Computed values

With HSE06 ΔSCF on r2SCAN+rVV10 geometries, we obtain for a Mo atom (bonded to 6 C) of intact adsorbed Mo(CO)6 on bare hexagonal La2O3(0001) (coverage 0.83 per nm²) (remark: not checked against measurements; a bond of the surface opens; a little less sure, as it converged slowly; less sure for a transition metal in a compound) a core-level Mo 3d5/2 binding-energy shift (relative to Mo bonded to 6 C in gaseous hexacarbonylmolybdenum) of -2.08 eV. Calculations on a Mo atom (in Cl4Mo; bonded to 4 Cl, and to 3 Ti of the surface) of the adsorbed product of the step MoCl5 → MoCl4* + Cl* on bare Ti(0001) (coverage 0.84 per nm²) with RPBE ΔSCF on r2SCAN+rVV10 geometries (remark: not checked against measurements; the product may have lower forms; less sure for a transition metal in a compound) yield a core-level Mo 3d5/2 binding-energy shift (relative to Mo bonded to 6 C in gaseous hexacarbonylmolybdenum, after adding the adsorbate-free surface's work function) of -3.05 eV.